DFT results

Crystal, Case, Theory, Remark, Result
aqueous cleavage of the Si-O bond of Si(OH)3-OB(OH)3⁻ (a cluster model of borosilicate glass) by water (helped by NH3), "3 extra explicit H2O, [etchant] = 1 M, associative pathway", PBE0-D3(BJ)/SMD//B3LYP-D4, this method missed its lab check; the change with temperature is unreliable, log10(k_Eyring/s⁻¹) per bond at 80 °C with 1 mol/L etchant 1.5
hydroxylated (101) face of α-cristobalite SiO2 with 4.9 OH nm⁻² present as single silanols, "band of the Si-O stretch of OH bonded to Si (mixed with the motion of the slab's own bonds; bend of OH bonded to Si; the higher in wavenumber of 2 such; 2 modes per cell) at the reacting site after the step O-HfBr3* + H2O → O-HfBr2(OH)* + HBr (earlier: HfBr4 binds at O-H and loses Br as HBr), 1.6 nm² supercell", r2SCAN+rVV10, the product may have lower forms, "mean bond distance of the stretching bonds 1.628 Å; interatomic force constant along the bond axis, from the Cartesian Hessian 26.8 eV/Å²; fraction of the band's vibrational character from the assigned motion 59 %"
anatase titanium(IV) oxide, "Mn_{Ti}, charge +1, spin 2, about Cs symmetry, nucleus: Ti with 6 O at 1.91 to 1.99 Å, 3.0 Å from the atom with the most spin", r2SCAN on HSE06 geometries, "hardly checked against measurements for such a metal; a lower, rearranged state exists; a state with opposed spins is lower; the ground state is unsure; in a test radical the isotropic part was over 25% off the all-electron value", "⁴⁷Ti isotropic hyperfine coupling constant -1.43 MHz; axial component of the ⁴⁷Ti hyperfine tensor, (A∥ − a_iso)/2 -0.19 MHz"
"Si(100)-(2×1) with coadsorbed OH and H (one pair per dimer, all OH along one edge of the dimer row)", "band of the bend of SiH bonded to three Si (2 modes per cell) at the reacting site after the step O-H* + O-HfCl3* → (O)2HfCl2* + HCl (earlier: HfCl4 binds at O-H and loses Cl as HCl), 1.2 nm² supercell", GGA-PBEsol, the product may have lower forms, intensity-weighted average harmonic wavenumber 581 1/cm